compound, space group, system, method, remark, eQV_zz/h at the ⁷⁵As nucleus [MHz]
zinc-blende GaAs, F-43m, "Sn on As's site, charge 0, spin 1/2, about C1 symmetry, nucleus: As with 4 Ga at 2.45 to 2.47 Å, 3.99 Å from the atom with the most spin", r2SCAN on HSE06 geometries, "probably depends on the cell's size; sensitive to the k-mesh; rough, as it's sensitive to the k-mesh", -4.70